Simulation summary

[r2SCAN+rVV10 with independent particles and HSE06's gap, where absorption reaches 1 per μm] Cu2ZrCl6 (Cm, No. 8) (remark: by direct transitions alone, 0.15 eV above the indirect gap): photon energy at which the absorption coefficient reaches 1 μm⁻¹ = 3.48 eV
[DFT (r2SCAN)] K2Na2BeP2 (R-3m, No. 166): magnetic moment per atom = 0.00 Bohr magnetons per atom
[r2SCAN+rVV10] NH4VO3 (Pbcm, No. 57): mean atomic volume = 9.0 Å³ per atom
[r2SCAN+rVV10] Rb2Li12S7 (P-6): magnetic moment per atom = 0.00 Bohr magnetons per atom
[a sum over the Fermi surface (r2SCAN on LDA's structure, without spin-orbit coupling)] Ta4NiC (P4/mcc): resistivity scaling figure of merit ρ0 × λ (worst axis) = 19.1 10⁻¹⁶ Ω m², majority-minus-minority spin polarisation of the current = 0.0 %
[anisotropic Eliashberg theory in r2SCAN] Y2B3C5 (Amm2, No. 38): superconducting transition temperature from anisotropic Eliashberg theory with the r2SCAN functional = 12.8 K
[r2SCAN+rVV10, for the best-conducting or the mean polarisation] CsCl-type InTe: Epl of the lowest plasmon mode (best-conducting or average polarization) = 14.13 eV
[hybrid DFT (HSE06)] YHfTaO6 (P21/c, No. 14): calculated energy band gap = 6.07 eV
[r2SCAN, from the optical spectrum] HfTa15O35 (Pm): intraband plasma frequency = 1.17 eV
[DFT (r2SCAN)] Li2LaTa2O7 (I4/mmm, No. 139): crystallographic density Dx = 7.24 g/cc, E_hull (compound itself excluded from the hull) = 53 meV/atom, crystal binding energy relative to isolated atoms = 6.62 eV per atom, total DOS at the Fermi energy = 0.11 per eV per atom
[DFT (r2SCAN)] TiCo2Rh (P4/mmm, No. 123), nonmagnetic calculation: heat of formation = -0.25 eV per atom
[DFT (r2SCAN)] Ni2GeAs (P-6m2, No. 187): calculated energy band gap = 0.00 eV
[Boltzmann equation in PET-MAD, on a structure that the potential relaxed and DFT didn't] β-ZrNI, temperature: 300: average lattice thermal conductivity at 300 K from the Boltzmann transport equation with a machine-learned potential = 12.31 W/(m·K), orientation-averaged phonon thermal conductivity at 300 K excluding phonon-isotope scattering (BTE with MLIP force constants) = 12.38 W/(m·K), mean relative phonon linewidth at 300 K (BTE, machine-learning potential) = 1.4 %, fractional contribution of the wave-like channel to κph at T = 300 K from the BTE using a machine-learning potential (MLP) = 1 %, Γ_4ph/Γ_total of heat-carrying modes (300 K, BTE, ML potential) = 6 %, Λ at κ_cum/κL = 0.5 (MLP-based phonon BTE, 300 K) = 86.7 nm
[r2SCAN+D4] Ta2O3BrCl3 (Cm): mean atomic volume = 22.5 Å³ per atom
[DFT (PBE)] Ca2Pt2Ge (Immm): magnetic moment per atom = 0.00 Bohr magnetons per atom
[optB86b-vdW] NH4(Cl2)Cl (P4/nmm, No. 129): magnetic moment per atom = 0.00 Bohr magnetons per atom
[DFT (PBE)] Li3Ga8 (Immm): magnetic moment per atom = 0.00 Bohr magnetons per atom
[DFT (r2SCAN)] Na3Hg6Sn4F23 (C2, No. 5): calculated energy band gap = 2.62 eV
[DFT (r2SCAN)] Ca3SbH(BH4)2 (P21, No. 4): magnetic moment per atom = 0.00 Bohr magnetons per atom
[r2SCAN+rVV10] BiPtTe (P3m1, No. 156): crystallographic density Dx = 11.40 g/cc, E_hull (compound itself excluded from the hull) = 12 meV/atom, crystal binding energy relative to isolated atoms = 4.08 eV per atom, total DOS at the Fermi energy = 0.46 per eV per atom; vs measured: BiPtTe (maslovite, Pa-3): density = 11.81 g/cm³
[r2SCAN, of the electrons alone, at long wavelengths] RbAuP (Cmce, No. 64): Δn = 0.693, optical refractive index = 2.596
[hybrid DFT (HSE06)] Ag4CuI4Br (I4, No. 79): calculated energy band gap = 1.71 eV
[DFT (r2SCAN)] Ti2ZnB2 (I41/amd, No. 141): heat of formation = -0.75 eV per atom
[DFT (r2SCAN)] KNi2Se3 (R-3m, No. 166): calculated direct band gap = 0.51 eV
[DFT (r2SCAN)] Ca2SbO3(OH)3 (Pmn21): piezoelectric d coefficient for hydrostatic loading = 9.0 pC/N, minimum principal strain per unit electric field along the polar axis = -0.1 pC/N, max. piezoelectric shear coefficient d_shear = 5.5 pC/N, k²_max (thickness-shear mode) = 1.9 %
[DFT (r2SCAN)] NaCa2BiH2 (Cmcm, No. 63): calculated EP at the smallest direct gap = 0.00 eV, calculated absorption onset relative to the band gap = 0.18 eV
[DFT (PBEsol)] HfReP (P-62m, No. 189): heat of formation = -0.91 eV per atom
[DFT (r2SCAN)] K4PtH6 (R-3m, No. 166): heat of formation = -0.35 eV per atom
[r2SCAN, from the optical spectrum] CuMgS4 (P21/c, No. 14): intraband plasma frequency = 3.06 eV
[DFT (r2SCAN)] CsPt4Ge4 (I4/m, No. 87): hyperbolic window width ΔE = 0.00 eV, chroma = 1, L* = 75, a* (+ red, − green) = -1, b* = 1, plasma energy (minimum over polarisation directions) = 2.65 eV
[a model fitted to full electron-phonon transport (PBEsol, on bands fitted to HSE06's, with spin-orbit coupling)] RbKZnPb (P21/m, No. 11), carriers: electrons: highest direction-averaged electron power factor (PF), modelled by a fit to full matrix elements = 8.3 μW/(cm K²)
[DFT (r2SCAN)] GaAl (P4/mmm): solar absorptance αs (flat surface) = 7 %, Q_LSP (−ε′/ε″) at 633 nm = 2.50, 633 nm reflectivity = 92 %, daylight transmittance at a film thickness of 10 nm = 7 %, polarization-dependent reflectance difference (633 nm) = 7 points, second-highest principal plasma energy divided by the highest = 1